DFT results

[PBEsol] Sr2SnTiO6 in P4/mmm (remark: doubtful): conduction-band effective mass = 0.64 m0
[PBE] Al2B3N4P in Imm2: conduction-band effective mass = 0.52 m0
[r2SCAN] w-boron nitride, ε_[0001] = +1.5%, uniaxial: conduction-band effective mass = 0.41 m0
[LAK] Ga6AlSb7 in Imm2: conduction-band effective mass = 0.02 m0